DFT results

| Formula | Case | Theory | Minimum Mn-Si internuclear distance [angstrom] | QTAIM (Bader) atomic charge of the Mn solute [e] | Normal expansion relative to the clean grain boundary [angstrom] |
|---|---|---|---|---|---|
| manganese replacing molybdenum at a (112)[1-10] symmetrical tilt boundary in C11b MoSi2 | 2.44 solute atoms/nm² | DFT (r2SCAN) | 2.38 | 0.20 | -0.03 |